Simulation summary

1. AlIn₄PAs₄ (Cm), ε_biax = +2% in the (001) plane: DFT-r2SCAN energy relative to the unstrained cell 6.828 meV/atom, mean in-plane stress, positive in tension 2.031 GPa